Computed values

r2SCAN meta-GGA run on amorphous In-Ga-O with In:Ga = 1:2, 15 O atoms (those within 4 Å of the defect) at an O vacancy holding one H (charge -1; as H on metal; the missing O was bonded to 2 In and 1 Ga; nearest metals Ga at 1.5 Å, In at 2.0 Å, In at 2.4 Å, Ga at 3.0 Å and Ga at 3.4 Å) (remark: not checked against measurements; a learned potential made the glass; metals trap two of the electrons, and in HSE06 such forms are almost never as stable as charge +1; without the cell's charged background, about 0.2 eV higher per unit of positive charge) finished: mean initial-state O 1s binding-energy shift (relative to the same atoms without the defect) = -0.21 eV